Calculated properties

1. Fe4MoTa (#164), (10-10) facet, 4.0 Å thick: HSE06 (remark: doubtful) workfunction 4.10 eV
2. Hf2N3Y2 (#12), (0 0 1) facet, 5.5 Å thick: EV93 workfunction 3.26 eV
3. ordered NbW0.5Mo0.5 (#216), (1 1 0) facet, 9.0 Å thick: r²SCAN workfunction 4.53 eV
4. MgSc3Zn, film, in (010) orientation,, ~10 Å thick ({001} of the parent tetragonal lattice): PBEsol workfunction 3.26 eV
5. Hf5Sb2Sn (#140), (1 0 1) facet, 10.0 Å thick: HSE06 workfunction 3.90 eV
6. CrRu2Zn (#123), (1 1 0) facet, 8.1 Å thick: HSE06 workfunction 4.80 eV
7. SrCu2As2, (100) film, about 11 Å thick (on the ordered crystal's own axes): LDA workfunction 4.17 eV
8. AuCaZn3 (#63), (1 1 0) facet, 5.1 Å thick: vdW-DF3-opt2 (remark: doubtful) workfunction 3.92 eV